DFT results

| Compound | Space group | Theory | Remark | ΔH_f [eV/atom] |
|---|---|---|---|---|
| Ti2TaAl | Fm-3m, No. 225 | LAK | - | -0.17 |
| SrAgBr6 | P-1, No. 2 | rev-vdW-DF2 | doubtful: it includes the strain energy of another functional's geometry | -1.11 |